First-principles data

Compound	Symmetry	System	Method	Remark	Result
NbCuCo	P63/mmc	-	HSE06	-	formation energy from the elements 0.24 eV per atom
IrNi5	C2/m	+1.6% uniaxial strain along [001]	PBEsol+DMFT	-	theoretical energy gap 0.00 eV
PdV$_{7}$Ge$_{4}$	No. 164	-	r²SCAN	doubtful: it includes the strain energy of another functional's geometry	formation energy from the elements -0.26 eV per atom
Sn$_{4}$Mg$_{2}$S$_{3}$Se$_{3}$	No. 12	pressure: 6 GPa	r²SCAN	-	volume per atom 21.9 A^3/atom